At the ωB97M-V/C-PCM//B3LYP-D4 level, acid hydrolysis of the Ge–O bond in the SiGe cluster model Ge(SiH$_{3}$)$_{3}$-OH by aqueous H$_{3}$O⁺ (3 additional explicit water molecules, 1 M etchant, associative mechanism) (remark: this method missed its lab check) shows a ΔG(separated reactants → reactant complex) at 25 °C of 17.9 kJ/mol, a G$_{rel}$ of the Ge–O bond-forming, H-transfer transition state TS1 (25 °C, zero at separated reactants) of 34.9 kJ/mol, a relative Gibbs energy of TS2 (Ge-O cleavage and H transfer, 25 °C, separated reactants = 0) of 32.2 kJ/mol and a ΔG$_{PC}$ relative to isolated reactants (T = 25 °C) of 18.1 kJ/mol.

According to r2SCAN+rVV10, Ag(111) with adsorbed HBr and no other surface species or termination layer (molecular adsorption, coverage 0.87 nm⁻²) has a surface distortion energy of 0.00 eV, a deformation energy of the adsorbate of 0.02 eV, an interaction energy of adsorbate and substrate frozen in their adsorbed geometries of -0.32 eV, an E$_{ads}$,nl (nonlocal dispersion part of the adsorption energy) of -0.17 eV, a change in zero-point energy upon adsorption of -0.01 eV and a highest harmonic wavenumber of the adsorbate of 2143 cm^-1.

At the rev-vdW-DF2 level, the reaction AlH2(CH3)* → AlH(CH3)* + H* on Al-terminated Ni2Al3(10-11) (remark: this method missed its lab check) shows a reaction barrier measured from the adsorbed reactant of 0.29 eV and a transition-state energy referenced to the vapour-phase reactant of -2.01 eV.

According to r2SCAN+rVV10//rev-vdW-DF2, RuCl2(CO)3(ads) → RuCl2(CO)2(ads) + CO(ads) on RuAl(100) (Al termination, H precoverage 13.0 nm⁻²) (1.07 nm² cell) (remark: the same calculation in rev-vdW-DF2 missed its lab check on clean surfaces' barriers; the barrier may be too high, as the path starts above the reactants' lowest state; the layer rearranges into a higher form than its reference, and a lower one may exist; the clean surface's value is doubtful) has a coverage-induced shift of the transition-state energy from its clean-surface value, both relative to the gas phase of -0.55 eV.

At the hybrid DFT (HSE06) level, a defect pair of aluminum on the silicon site and phosphorus on the silicon site in sinoite (Si$_{2}$N$_{2}$O) (most favourable atomic arrangement for each defect charge) (remark: the pair may not be bound; not checked against measurements) shows a Fermi level above E$_{V}$ at which the stable charge state changes between 0 and -2, for a hydrostatic volume change of -1.5% of 5.463 eV, a Fermi level above E$_{V}$ at which the stable charge state changes between 0 and -2, for a hydrostatic volume change of +1.5% of 5.270 eV, a (0/-2) charge transition level above the VBM at -2% biaxial strain in the (001) plane of 5.645 eV, a (0/-2) charge transition level above the VBM at +2% biaxial strain in the (001) plane of 5.133 eV, a Fermi level above E$_{V}$ at which the stable charge state changes between 0 and -2, at -1% strain under uniaxial stress along [100] of 5.393 eV and a Fermi level above E$_{V}$ at which the stable charge state changes between 0 and -2, at +1% strain under uniaxial stress along [100] of 5.331 eV.

According to RPBE//rev-vdW-DF2, the dissociation of adsorbed CH$_{3}$OH into adsorbed CH$_{2}$OH and H on CO-precovered Rh(211) (9.4 CO per nm²) (slab cell with a surface area of 1.07 nm²) (remark: the barrier may be far too high, as the path may not begin at the reactant's lowest pose; any barrier to entering the layer is left out) has a transition-state energy referenced to the vapour-phase reactant of 1.56 eV.

At the RPBE on rescaled rev-vdW-DF2 geometries level, Zn_Ti in C49-TiSi$_{2}$(021) (Si termination, site depth 1.3 Å) (lattice parameters a < c < b, relaxed Zn sits off-site) (remark: the same calculation in rev-vdW-DF2 missed its lab check on pure metals; the real surface would probably be partly covered by its own adatoms) shows a ΔE$_{sub}$ (Zn from Zn(s), Ti to Ti(s)) of 2.27 eV.

At the RPBE//r2SCAN+rVV10 level, the reaction Si-H* + SiH3(NMe2) → Si-SiH3* + HNMe2 (ligand exchange on a hydrogen-ended surface) on H/Si(100)-(2×1) with one H at each end of every dimer (A$_{cell}$ = 1.18 nm²) (remark: not checked against measurements) shows a ΔE‡ relative to the adsorbed reactants of 0.89 eV, an E(TS) − E(separated reactants) of 1.15 eV, an E(TS) − E(adsorbed products) of 0.86 eV and an overall barrier E$_{b}$ (biggest climb from any state to a downstream state, up to and including desorption) of 1.15 eV.

At the PBE0-D4//rev-vdW-DF2 level, Ti(C$_{12}$H$_{23}$P)$_{2}$Cl$_{4}$ (solid, SMILES for C$_{12}$H$_{23}$P: C$_{1}$CCC(PC$_{2}$CCCCC$_{2}$)CC$_{1}$) (molecular solid, P21/c, 2 f.u. per primitive cell) (remark: the same calculation in rev-vdW-DF2 missed its lab check on differences between like compounds) shows an enthalpy change on sublimation at 298 K of 171.0 kJ/mol.

At the r2SCAN+rVV10 level, the reaction Ti(NMe2)4 → Ti(NMe2)3* + NMe2* (dissociative adsorption) on unpassivated AlN(10$\bar{1}$0) surface (in-plane supercell area 0.93 nm²) (remark: crowded by its periodic images) shows a zero-point correction to E$_{a}$ from the adsorbed state of -0.02 eV and a zero-point energy correction to the transition-state energy relative to the separated reactants of 0.00 eV.

According to binary-encounter-Bethe (BEB) theory on G0W0 levels//ωB97X-D3(BJ), gaseous Ga(vinyl)2 (name: divinylgallium) (remark: not checked against measurements) has a total electron-impact ionization cross section at 50 eV of 13.5 Å², a total electron-impact ionization cross section at 70 eV of 14.0 Å², a total electron-impact ionization cross section at 100 eV of 13.5 Å², a total electron-impact ionization cross section at 200 eV of 10.8 Å², a total electron-impact ionization cross section at 500 eV of 6.49 Å² and a total electron-impact ionization cross section at 1000 eV of 4.03 Å².

At the ωB97M-V/SMD//B3LYP-D4 level, aqueous HF/H$_{3}$O⁺ cleavage of the B-N bond of the B(NH$_{2}$)$_{2}$-NHB(NH$_{2}$)$_{2}$ cluster, a model of boron nitride (reactants plus 3 explicit H2O, preformed etchant complex conc. 1 M, associative mechanism) (remark: this method missed its lab check) shows a ΔE(IM3, adduct) relative to separated reactants of -139.3 kJ/mol, an electronic energy of the fourth saddle point (hydrogen transfer) measured from the separated-reactant limit of -136.3 kJ/mol, an electronic energy ΔE of the fourth reaction intermediate (adduct) referenced to infinitely separated reactants of -166.7 kJ/mol, a relative electronic energy of the B–N bond-breaking transition state TS5 (separated reactants as zero) of -104.1 kJ/mol and an electronic energy of the post-reactive complex measured from the reactants at infinite separation of -228.7 kJ/mol.

At the hybrid DFT (HSE06) level, interstitial O near the interface of SiO2 on Si(110) (1.2 Å into the Si from interface 2, bonded to 2 Si at charge 0, bonded to 2 Si at charge -2) (remark: one site in one model; one charge is only metastable; its rebonding leaves an atom further out short of a bond; this method missed its lab check; includes rebonding) shows a ΔQ between the relaxed geometries of charge states 0 and -2 of 11.6 amu^½ Å.

At the HISS + one-dimensional multiphonon theory with HSE06 coupling level, carbon on the oxygen site in A-La$_{2}$O$_{3}$ (total magnetic moment 1 μB for q = +3 and 2 μB for q = +2, metastable configuration at q = +2) (remark: one charge is never the lowest (negative U); a lower electronic state was found; the carrier changes its orbital on the way; from an extrapolated curve; near or past the s-wave limit, so it only shows fast capture; such values missed their lab check badly, and real capture can be far faster) shows a direct NMP electron capture cross section, 300 K, charge state +3 of 2.5e-13 cm².

According to DD-PBE0 on HSE06 geometries, a defect pair of lanthanum on the hafnium site and tantalum on the hafnium site in ferroelectric orthorhombic HfO$_{2}$ (charge -3, spin 1/2, about C1 symmetry, nucleus: Ta with 6 O at 2.00 to 2.39 Å and 1 Hf at 2.93 Å, part of the defect and with the most spin) (remark: transition-metal guests' couplings missed their lab check; much of the isotropic part may be the PAW potential's error; the PAW potential made test molecules' isotropic parts too large; the electron may be partly the host's own; the orbital term is left out, and may be large; the isotropic part lacks core polarization) has an isotropic part a$_{iso}$ of the ¹⁸¹Ta hyperfine tensor of -263 MHz.

According to optB88-vdW//rev-vdW-DF2, Co(iPr-amd)2 adsorbed on Si-terminated CoSi2(111) precovered with 4.0 CH3 per nm² (1.49 nm² cell, iPr-amd: N,N'-diisopropylacetamidinate) (remark: the same calculation in rev-vdW-DF2 missed its lab check on clean surfaces) has an adsorption energy ΔE$_{ads}$ (exothermic negative) of -1.71 eV.

According to DFT (r2SCAN), Be on Al's site at the As core of the perfect 60° dislocation in AlAs (F-43m) (Burgers vector 1/2⟨110⟩, line along ⟨110⟩, glide plane (111), core structure: glide set, with a 5/7 ring and a single period, one defect per 16.1 Å of line) (remark: this method missed its lab check in Si; includes the potential of a charged line, which depends on the cell) has an E$_{b}$ to the dislocation (E$_{b}$ > 0 attractive), E$_{F}$ at midgap, q$_{core}$ = +1, q$_{bulk}$ = -1 of 0.07 eV and a binding energy to the dislocation in charge state -1 (positive = attractive) of 0.04 eV.

According to DFT (r2SCAN), a single Mo impurity atom in low-density glassy SiO$_{2}$ (charge state +2, averaged over the lowest-energy site in each cell) (remark: the glass is a bond-switching model) has an electrons lost by Mo according to Bader charge analysis of 1.50 e and a net spin moment of 4 μ_B.

At the DFT (r2SCAN) level, nitrogen on the oxygen site in hafnon (HfSiO$_{4}$) (net magnetization 0 μB (q = +1), 1 μB (q = 0)) (remark: one charge is never the lowest (negative U); the same atoms are lower as another defect; the spin is unsure; a lower electronic state was found; such energies were too low in their lab check) shows a vertical emission energy for radiative capture of an electron by the defect in charge state +1 of 1.01 eV and an optical ionization energy (vertical) for hole detrapping from charge +1 of 4.99 eV.

At the ωB97M-V/SMD//B3LYP-D4 level, the first intermediate in the aqueous cleavage of the Si-O bond of Si(OH)2F-OH by H2F3⁻ (3 further explicit waters, etchant at 1 mol/L, associative path; at this point: adduct) shows a Wiberg index of the scissile Si–O bond to the leaving group of 0.65, a central Si atomic charge (IAO) of 1.96 e and an IAO atomic charge on the departing O atom of -0.88 e.

At the hybrid DFT (HSE06) level, O interstitial (O_i) near the interface, o-Hf$_{0.5}$Zr$_{0.5}$O$_{2}$(100) on a-SiO$_{2}$ (1.0 Å inside a-SiO$_{2}$ from interface 2, coordinated by 1 O (q = +2) or by 1 Hf and 1 Si (q = -2)) (remark: one site in one model; a metastable level; includes a wider rearrangement of the stack; this method missed its lab check; includes rebonding) shows a vertical charge transition level (+1 → 0, at the charge-+1 geometry) above the valence band edge of orthorhombic Hf$_{0.5}$Zr$_{0.5}$O$_{2}$ of 4.72 eV, an E$_{relax}$ after vertical transition (+1 → 0) of 1.89 eV, a vertical charge transition level (0 → +1, at the charge-0 geometry) above the valence band edge of orthorhombic Hf$_{0.5}$Zr$_{0.5}$O$_{2}$ of 0.21 eV, an E$_{relax}$ after vertical transition (0 → +1) of 2.62 eV and a ΔQ between the relaxed geometries of charge states +1 and 0 of 6.8 amu^½ Å.

At the LAK on r2SCAN geometries level, an O atom (bonded to 3 In and 1 Zn; 2.56 Å from the defect) at interstitial H (charge +1; as a hydroxyl; nearest metals Zn at 2.4 Å, Zn at 2.4 Å, In at 2.7 Å, In at 2.9 Å and Ga at 3.0 Å) in amorphous In-Ga-Zn oxide (In:Ga:Zn = 3:1:1) (remark: such values missed their lab check; a learned potential made the glass) shows a ¹⁷O quadrupole coupling C_Q (eQV_zz/h) of -1.45 MHz.

At the r2SCAN+rVV10 with HSE06 band edges level, gold in an interstitial position in cristobalite-like GeSe$_{2}$ (No. 122) (growth conditions chosen to minimise the dopant's formation energy, Au chemical potential 0 eV referenced to the element) (remark: a lower state may be missing; not checked against measurements) shows a defect formation energy at the valence band maximum (q = +1) of -0.38 eV and a formation energy with the Fermi level at midgap of 0.81 eV.

According to DFT (r2SCAN), an O atom (bonded to 3 In and 1 Zn; 2.91 Å from the defect) at an O vacancy holding one H (charge +1; as H on metal; the missing O was bonded to 3 In; nearest metals In at 1.9 Å, In at 2.0 Å, In at 2.1 Å, Zn at 3.5 Å and In at 3.5 Å) in In-Zn-O in the amorphous phase (In:Zn at. ratio 5:1) (remark: not checked against measurements; a learned potential made the glass; without the cell's charged background, about 0.2 eV higher per unit of positive charge; with the core hole its sign may differ) has an initial-state chemical shift of the O 1s binding energy from its mean in the defect-free film of 0.08 eV and an initial-state ΔBE(O 1s) vs. the same atom without the defect of -0.17 eV.